First-principles data

PBEsol run on tetragonal AlRu2Mo (P4/mmm, tetragonal) finished: density of states N(E) averaged over approximately EF ± 0.2 eV = 0.572 states/eV per atom, Fermi velocity averaged over the Fermi surface = 4.976 10⁵ m/s, G_VRH = 130.2 GPa, Young's modulus (Voigt–Reuss–Hill average) = 335.5 GPa, elastic constant C11 = 405.9 GPa, elastic constant C12 = 165.7 GPa
HSE06 run on Cd4SSe2Te (R3m) finished: density of states N(E) averaged over approximately EF ± 0.2 eV = 0.106 states/eV per atom
LDA run on trigonal Lu3C2 (P-3m1, trigonal) finished: density of states N(E) averaged over approximately EF ± 0.2 eV = 0.561 states/eV per atom
PBEsol run on NaO3 (Imm2) finished: density of states N(E) averaged over approximately EF ± 0.2 eV = 0.362 states/eV per atom, Fermi velocity averaged over the Fermi surface = 2.104 10⁵ m/s
WC run on tetragonal AlScGe (I4/mmm, tetragonal) finished: density of states N(E) averaged over approximately EF ± 0.2 eV = 0.415 states/eV per atom
AM05 run on tetragonal GaAg2SrSi (I4mm, tetragonal) finished: density of states N(E) averaged over approximately EF ± 0.2 eV = 0.380 states/eV per atom
PBEsol run on rhombohedral CuGeAsTe (R3m, rhombohedral), constrained to the CuSiAsTe lattice finished: density of states N(E) averaged over approximately EF ± 0.2 eV = 0.275 states/eV per atom, Fermi velocity averaged over the Fermi surface = 4.760 10⁵ m/s
r2SCAN run on tetragonal AgPd2W (P4/mmm, tetragonal), under biaxial strain of +0.75% in the (001) plane finished: density of states N(E) averaged over approximately EF ± 0.2 eV = 0.446 states/eV per atom, Fermi velocity averaged over the Fermi surface = 5.779 10⁵ m/s, energy relative to the unstrained structure = 1.508 meV per atom, mean in-plane normal stress in the tension-positive convention = 2.230 GPa
HSEsol run on tetragonal IrCu3 (I4/mmm, tetragonal) finished: density of states N(E) averaged over approximately EF ± 0.2 eV = 0.253 states/eV per atom, Fermi velocity averaged over the Fermi surface = 3.215 10⁵ m/s
r2SCAN run on α-Sn (Fd-3m, cubic), under biaxial strain of -1% in the (110) plane finished: density of states N(E) averaged over approximately EF ± 0.2 eV = 0.029 states/eV per atom, energy relative to the unstrained structure = 2.004 meV per atom, mean in-plane normal stress in the tension-positive convention = -0.916 GPa
HSE06 run on MoPtAl2 (P4/mmm), on the lattice of MoCuAl2 finished: density of states N(E) averaged over approximately EF ± 0.2 eV = 0.419 states/eV per atom, Fermi velocity averaged over the Fermi surface = 3.404 10⁵ m/s
PBEsol run on CaAuSb (P63mc), -2.4% uniaxial strain along [1-100] finished: density of states N(E) averaged over approximately EF ± 0.2 eV = 0.062 states/eV per atom, energy relative to the unstrained structure = 4.005 meV per atom, uniaxial tensile stress (negative in compression) = -2.269 GPa
optB88-vdW run on tetragonal W2B (I4/mcm, tetragonal), under biaxial strain of +0.75% in the (110) plane finished: density of states N(E) averaged over approximately EF ± 0.2 eV = 0.575 states/eV per atom
PBEsol run on tetragonal NbLuSi (P4/nmm, tetragonal) finished: density of states N(E) averaged over approximately EF ± 0.2 eV = 0.933 states/eV per atom
HSE06 run on hcp Pb (P63/mmc, hexagonal), initial structure: hcp finished: density of states N(E) averaged over approximately EF ± 0.2 eV = 0.465 states/eV per atom, Fermi velocity averaged over the Fermi surface = 13.59 10⁵ m/s
LDA (VWN) run on hexagonal Al2AgTi (P-6m2, hexagonal) finished: density of states N(E) averaged over approximately EF ± 0.2 eV = 0.469 states/eV per atom, Fermi velocity averaged over the Fermi surface = 3.891 10⁵ m/s
OFR2 run on cubic MoWV2 (Fm-3m, cubic) finished: density of states N(E) averaged over approximately EF ± 0.2 eV = 0.786 states/eV per atom, Fermi velocity averaged over the Fermi surface = 5.807 10⁵ m/s
PBEsol run on tetragonal Ni2TiP2 (I4/mmm, tetragonal) finished: density of states N(E) averaged over approximately EF ± 0.2 eV = 0.377 states/eV per atom, G_VRH = 45.56 GPa, Young's modulus (Voigt–Reuss–Hill average) = 126.9 GPa, elastic constant C11 = 286.6 GPa, elastic constant C12 = 110.4 GPa, elastic constant C13 = 167.9 GPa
r2SCAN run on orthorhombic Mo2Zr2CN3 (Cmmm, orthorhombic) finished: density of states N(E) averaged over approximately EF ± 0.2 eV = 0.496 states/eV per atom
PBEsol run on tetragonal Mo2TiCN2 (I4mm, tetragonal) finished: density of states N(E) averaged over approximately EF ± 0.2 eV = 0.381 states/eV per atom, direction-averaged ωp = 4.923 eV, basal-plane Drude plasma energy ħω_p = 5.857 eV, Drude plasma frequency for light polarized along c = 2.030 eV, direction-averaged ρλ = 11.03 10⁻¹⁶ Ω m², basal-plane ρλ = 7.918 10⁻¹⁶ Ω m²
HSE12s run on hexagonal SnAu (P-6m2, hexagonal) finished: density of states N(E) averaged over approximately EF ± 0.2 eV = 0.392 states/eV per atom, Fermi velocity averaged over the Fermi surface = 11.90 10⁵ m/s
HSE06 run on orthorhombic SnZnPbTe3 (Imm2, orthorhombic) finished: density of states N(E) averaged over approximately EF ± 0.2 eV = 0.079 states/eV per atom
PBEsol run on monoclinic GaInPSb (P21/m, monoclinic) finished: density of states N(E) averaged over approximately EF ± 0.2 eV = 0.340 states/eV per atom
LDA run on Heusler VNi2Sn (Fm-3m) finished: density of states N(E) averaged over approximately EF ± 0.2 eV = 1.166 states/eV per atom, Fermi velocity averaged over the Fermi surface = 2.075 10⁵ m/s, spin polarisation in the vicinity of the Fermi level = 32.16 %, largest atomic spin magnetic moment = 0.317 Bohr magnetons
PBEsol run on monoclinic FeMn2CrTi2 (C2/m, monoclinic), constrained to the Zr2CrMn2Fe lattice (remark: doubtful) finished: density of states N(E) averaged over approximately EF ± 0.2 eV = 0.939 states/eV per atom, spin polarisation in the vicinity of the Fermi level = 11.33 %, largest atomic spin magnetic moment = 1.523 Bohr magnetons
r2SCAN run on orthorhombic NiIrMo2 (Pmmm, orthorhombic) finished: density of states N(E) averaged over approximately EF ± 0.2 eV = 0.700 states/eV per atom, Fermi velocity averaged over the Fermi surface = 3.936 10⁵ m/s, direction-averaged ωp = 5.509 eV, direction-averaged ρλ = 9.179 10⁻¹⁶ Ω m²
vdW-DF-cx run on trigonal Sn3S2Se2Te2 (P3m1, trigonal) finished: density of states N(E) averaged over approximately EF ± 0.2 eV = 0.247 states/eV per atom
r2SCAN run on orthorhombic NiSi (Pmmn, orthorhombic), [001], [010] shear strain component = +1.12% finished: density of states N(E) averaged over approximately EF ± 0.2 eV = 0.257 states/eV per atom, Fermi velocity averaged over the Fermi surface = 6.006 10⁵ m/s, energy relative to the unstrained structure = 0.612 meV per atom, stress in shear = 1.546 GPa
r2SCAN run on Ge2Sn4SiC (Amm2), -1.6% uniaxial strain along [100] finished: density of states N(E) averaged over approximately EF ± 0.2 eV = 0.141 states/eV per atom, energy relative to the unstrained structure = 1.745 meV per atom, uniaxial tensile stress (negative in compression) = -1.292 GPa
PBEsol run on TiAlC2 (P4/mmm), on the lattice of HfAlC2 finished: density of states N(E) averaged over approximately EF ± 0.2 eV = 0.558 states/eV per atom, Fermi velocity averaged over the Fermi surface = 4.181 10⁵ m/s, direction-averaged ωp = 5.138 eV, basal-plane Drude plasma energy ħω_p = 4.935 eV, Drude plasma frequency for light polarized along c = 5.522 eV, direction-averaged ρλ = 8.717 10⁻¹⁶ Ω m²
LDA (VWN) run on tetragonal NiMoSi2 (P4/nmm, tetragonal) finished: density of states N(E) averaged over approximately EF ± 0.2 eV = 0.233 states/eV per atom
r2SCAN+SOC run on hexagonal close-packed Ir finished: density of states N(E) averaged over approximately EF ± 0.2 eV = 1.137 states/eV per atom, Fermi velocity averaged over the Fermi surface = 5.034 10⁵ m/s